formula & symmetry & case & theory & result \\
\hline
In$_{2}$Cs$_{2}$O$_{3}$ & R32 & - & r2SCAN+rVV10 & shear modulus G 26 GPa; E 66 GPa \\
ZnAs$_{2}$ & P2$_{1}$/c & (101)-oriented surface & DFT-r2SCAN & surface energy 0.58 J/m² \\
InMn$_{3}$O$_{6}$ & Ia-3 & - & DFT-r2SCAN & mass per unit volume 5.56 g cm⁻³; formation energy with respect to competing phases 34 meV per atom; atomization energy per atom 4.90 eV/atom \\
Mo$_{4}$BiLu$_{7}$O$_{24}$ & P1 & - & r2SCAN+U & V/N 12.4 Å3/atom \\